First-principles data

Task: estimate the r2SCAN result for cubic RuFeNbLu [F-43m].
Answer: net magnetic moment μ 0.00 Bohr magnetons per atom

Q: What does PBEsol give for tetragonal In2Nb2Li [I4/mmm]?
A: The net magnetic moment μ is 0.00 Bohr magnetons per atom.

Task: estimate the r2SCAN result for triclinic PbSCNCl [P-1].
Answer: net magnetic moment μ 0.00 Bohr magnetons per atom

Task: estimate the r2SCAN+rVV10 result for rhombohedral YCaC [R3m].
Answer: net magnetic moment μ 0.00 Bohr magnetons per atom

Task: estimate the r2SCAN result for monoclinic Cs2HI3Cl2 [C2/m].
Answer: net magnetic moment μ 0.00 Bohr magnetons per atom

Q: What does r2SCAN give for tetragonal Sc2PtN2 [I4/mmm]?
A: The net magnetic moment μ is 0.00 Bohr magnetons per atom.

Task: estimate the r2SCAN+rVV10 result for monoclinic Sn4SeBr6 [Cm].
Answer: net magnetic moment μ 0.00 Bohr magnetons per atom

Q: What does r2SCAN+rVV10 give for tetragonal CaBaAs [I4/mmm]?
A: The net magnetic moment μ is 0.00 Bohr magnetons per atom.

Task: estimate the r2SCAN+rVV10 result for hexagonal AuRbTe [P63/mmc].
Answer: net magnetic moment μ 0.00 Bohr magnetons per atom

Q: What does r2SCAN give for tetragonal TiCs2OF4 [P4mm]?
A: The net magnetic moment μ is 0.00 Bohr magnetons per atom.

Q: What does r2SCAN give for L21 AlZrCu2?
A: The net magnetic moment μ is 0.00 Bohr magnetons per atom.

Task: estimate the PBEsol result for orthorhombic SnIn2CsGe3Te2 [Amm2].
Answer: net magnetic moment μ 0.00 Bohr magnetons per atom

Task: estimate the r2SCAN+rVV10 result for CsSbSe2 [R-3m].
Answer: net magnetic moment μ 0.00 Bohr magnetons per atom

Task: estimate the r2SCAN+rVV10 result for trigonal Cd2BaAs2 [P-3m1].
Answer: net magnetic moment μ 0.00 Bohr magnetons per atom

Task: estimate the optB86b-vdW result for SnBr2 [Pnma].
Answer: net magnetic moment μ 0.00 Bohr magnetons per atom

Task: estimate the r2SCAN result for monoclinic PtLi4H6 [C2/m].
Answer: net magnetic moment μ 0.00 Bohr magnetons per atom

Task: estimate the r2SCAN result for trigonal Pb3MgLi2 [P-3m1].
Answer: net magnetic moment μ 0.00 Bohr magnetons per atom

Q: What does r2SCAN+rVV10 give for orthorhombic Ti2TlO4 [Immm] (remark: the magnetic order is undecided)?
A: The net magnetic moment μ is 0.00 Bohr magnetons per atom.

Task: estimate the r2SCAN+rVV10 result for trigonal Sn2BO3F [P321].
Answer: net magnetic moment μ 0.00 Bohr magnetons per atom

Task: estimate the r2SCAN+rVV10 result for Ta3O7F [Pmmn].
Answer: net magnetic moment μ 0.00 Bohr magnetons per atom

Task: estimate the r2SCAN+rVV10 result for monoclinic TlSbP2Se6 [Pc].
Answer: net magnetic moment μ 0.00 Bohr magnetons per atom

Q: What does r2SCAN give for hexagonal TaCaN2 [P63/mmc] (remark: the magnetic order is undecided)?
A: The net magnetic moment μ is 0.15 Bohr magnetons per atom.

Q: What does r2SCAN give for orthorhombic calcium nitride [Pbcn]?
A: The net magnetic moment μ is 0.00 Bohr magnetons per atom.

Task: estimate the r2SCAN+rVV10 result for LuPbBi [P4/nmm].
Answer: net magnetic moment μ 0.00 Bohr magnetons per atom